Computed values

At the transition-state theory on PBEsol level, an isolated Mg adatom at a close-packed step edge of Nb(110) (remark: the same calculation in r2SCAN+rVV10 missed its lab check on barriers) shows a rate per path of hopping along the step's foot (25 °C) of 1e+10 s⁻¹, a rate per path of hopping along the step's foot (100 °C) of 3e+10 s⁻¹ and a rate per path of hopping along the step's foot (250 °C) of 1.1e+11 s⁻¹.
At the transition-state theory on RPBE with r2SCAN+rVV10's prefactor level, a single Pt atom adsorbed at an A-type, square-microfaceted step of Os(0001) (remark: the same calculation in r2SCAN+rVV10 missed its lab check on barriers) shows a rate per path of hopping along the step's foot (25 °C) of 0.011 s⁻¹, a rate per path of hopping along the step's foot (100 °C) of 9.3 s⁻¹, a rate per path of hopping along the step's foot (250 °C) of 21000 s⁻¹ and a rate per path of hopping along the step's foot (400 °C) of 1.5e+06 s⁻¹.
At the transition-state theory on r2SCAN+rVV10 with PBEsol's prefactor level, an isolated Mn adatom at a close-packed step edge of V(110) (remark: this method missed its lab check on barriers; functionals disagree on its spin) shows a rate per path of hopping along the step's foot (25 °C) of 2.5e+09 s⁻¹, a rate per path of hopping along the step's foot (100 °C) of 1.1e+10 s⁻¹, a rate per path of hopping along the step's foot (250 °C) of 6.3e+10 s⁻¹ and a rate per path of hopping along the step's foot (400 °C) of 1.6e+11 s⁻¹.
At the transition-state theory on PBEsol level, a single Co atom adsorbed at an A-type, square-microfaceted step of Rh(111) (remark: the same calculation in r2SCAN+rVV10 missed its lab check on barriers) shows a rate per path of hopping along the step's foot (25 °C) of 3.1 s⁻¹, a rate per path of hopping along the step's foot (100 °C) of 920 s⁻¹, a rate per path of hopping along the step's foot (250 °C) of 600000 s⁻¹ and a rate per path of hopping along the step's foot (400 °C) of 2.2e+07 s⁻¹.
According to transition-state theory on r2SCAN+rVV10 with PBEsol's prefactor, a single Ir adatom at an Co-substituted B-type step of Ir(111), with every second edge atom replaced by Co (remark: this method missed its lab check on barriers; the adatom is metastable, as it's lower once it enters or rearranges the surface; the added element's arrangement is assumed) has a rate per path of hopping along the step's foot (25 °C) of 0.0016 s⁻¹, a rate per path of hopping along the step's foot (100 °C) of 1.6 s⁻¹, a rate per path of hopping along the step's foot (250 °C) of 4100 s⁻¹ and a rate per path of hopping along the step's foot (400 °C) of 320000 s⁻¹.
According to transition-state theory on RPBE with r2SCAN+rVV10's prefactor, a single Bi atom adsorbed at an A-type, square-microfaceted step of Au(111) (remark: the same calculation in r2SCAN+rVV10 missed its lab check on barriers) has a rate per path of hopping along the step's foot (25 °C) of 16000 s⁻¹, a rate per path of hopping along the step's foot (100 °C) of 690000 s⁻¹, a rate per path of hopping along the step's foot (250 °C) of 5e+07 s⁻¹ and a rate per path of hopping along the step's foot (400 °C) of 5.4e+08 s⁻¹.
At the transition-state theory on RPBE with PBEsol's prefactor level, a single Rh atom adsorbed at an A-type, square-microfaceted step of Pd(111) (remark: the same calculation in r2SCAN+rVV10 missed its lab check on barriers; the adatom is metastable, as it's lower once it enters or rearranges the surface; the slab's magnetism may be an artefact) shows a rate per path of hopping along the step's foot (25 °C) of 2200 s⁻¹, a rate per path of hopping along the step's foot (100 °C) of 160000 s⁻¹, a rate per path of hopping along the step's foot (250 °C) of 2.1e+07 s⁻¹ and a rate per path of hopping along the step's foot (400 °C) of 3.2e+08 s⁻¹.
According to transition-state theory on RPBE, a single Ni adatom at a step along the close-packed direction of Ni(100) (remark: the same calculation in r2SCAN+rVV10 missed its lab check on barriers) has a rate per path of hopping along the step's foot (25 °C) of 690000 s⁻¹, a rate per path of hopping along the step's foot (100 °C) of 1.6e+07 s⁻¹, a rate per path of hopping along the step's foot (250 °C) of 5.9e+08 s⁻¹ and a rate per path of hopping along the step's foot (400 °C) of 4.3e+09 s⁻¹.
At the transition-state theory on PBEsol with r2SCAN+rVV10's prefactor level, a single Co adatom at an A step (with a square microfacet) of Ag(111) (remark: the same calculation in r2SCAN+rVV10 missed its lab check on barriers) shows a rate per path of hopping along the step's foot (25 °C) of 41000 s⁻¹, a rate per path of hopping along the step's foot (100 °C) of 1.6e+06 s⁻¹, a rate per path of hopping along the step's foot (250 °C) of 1.1e+08 s⁻¹ and a rate per path of hopping along the step's foot (400 °C) of 1.1e+09 s⁻¹.
At the transition-state theory on PBEsol with r2SCAN+rVV10's prefactor level, a single Ni atom adsorbed at an A-type, square-microfaceted step of Cu(111) (remark: the same calculation in r2SCAN+rVV10 missed its lab check on barriers) shows a rate per path of hopping along the step's foot (25 °C) of 42000 s⁻¹, a rate per path of hopping along the step's foot (100 °C) of 1.7e+06 s⁻¹, a rate per path of hopping along the step's foot (250 °C) of 1.2e+08 s⁻¹ and a rate per path of hopping along the step's foot (400 °C) of 1.2e+09 s⁻¹.
At the transition-state theory on PBEsol level, an isolated Mn adatom at a close-packed step edge of Ta(110) (remark: the same calculation in r2SCAN+rVV10 missed its lab check on barriers; functionals disagree on its spin) shows a rate per path of hopping along the step's foot (25 °C) of 130000 s⁻¹, a rate per path of hopping along the step's foot (100 °C) of 3.9e+06 s⁻¹, a rate per path of hopping along the step's foot (250 °C) of 2e+08 s⁻¹ and a rate per path of hopping along the step's foot (400 °C) of 1.8e+09 s⁻¹.
According to transition-state theory on RPBE with r2SCAN+rVV10's prefactor, an isolated Au adatom at a close-packed step edge of Al(100) (remark: the same calculation in r2SCAN+rVV10 missed its lab check on barriers) has a rate per path of hopping along the step's foot (25 °C) of 56000 s⁻¹, a rate per path of hopping along the step's foot (100 °C) of 2e+06 s⁻¹, a rate per path of hopping along the step's foot (250 °C) of 1.1e+08 s⁻¹ and a rate per path of hopping along the step's foot (400 °C) of 1.1e+09 s⁻¹.
At the transition-state theory on RPBE with r2SCAN+rVV10's prefactor level, an isolated Au adatom at a close-packed step edge of W(110) (remark: the same calculation in r2SCAN+rVV10 missed its lab check on barriers; the search for paths was incomplete; a saddle lies slightly off the traced path) shows a rate per path of hopping along the step's foot (25 °C) of 4.6e+08 s⁻¹, a rate per path of hopping along the step's foot (100 °C) of 2.2e+09 s⁻¹, a rate per path of hopping along the step's foot (250 °C) of 1.3e+10 s⁻¹ and a rate per path of hopping along the step's foot (400 °C) of 3.5e+10 s⁻¹.
At the transition-state theory on RPBE level, a single Mo adatom at a B step (with a triangular microfacet) of fcc Co(111) (remark: the same calculation in r2SCAN+rVV10 missed its lab check on barriers; the adatom is metastable, as it's lower once it enters or rearranges the surface; functionals disagree on its spin; only a scale, as the barrier is under 3 kT) shows a rate per path of hopping along the step's foot (25 °C) of 1.8e+11 s⁻¹, a rate per path of hopping along the step's foot (100 °C) of 2.6e+11 s⁻¹, a rate per path of hopping along the step's foot (250 °C) of 4e+11 s⁻¹ and a rate per path of hopping along the step's foot (400 °C) of 5e+11 s⁻¹.
At the transition-state theory on PBEsol with r2SCAN+rVV10's prefactor level, a single Mo atom adsorbed at an A-type, square-microfaceted step of Mg(0001) (remark: the same calculation in r2SCAN+rVV10 missed its lab check on barriers; the adatom is metastable, as it's lower once it enters or rearranges the surface) shows a rate per path of hopping along the step's foot (25 °C) of 310000 s⁻¹, a rate per path of hopping along the step's foot (100 °C) of 7.5e+06 s⁻¹, a rate per path of hopping along the step's foot (250 °C) of 2.9e+08 s⁻¹ and a rate per path of hopping along the step's foot (400 °C) of 2.2e+09 s⁻¹.
At the transition-state theory on RPBE with PBEsol's prefactor level, a single Ni adatom at a B step (with a triangular microfacet) of Hf(0001) (remark: the same calculation in r2SCAN+rVV10 missed its lab check on barriers; the program warned about an electronic state; only a scale, as the barrier is under 3 kT) shows a rate per path of hopping along the step's foot (250 °C) of 1.1e+11 s⁻¹ and a rate per path of hopping along the step's foot (400 °C) of 2.1e+11 s⁻¹.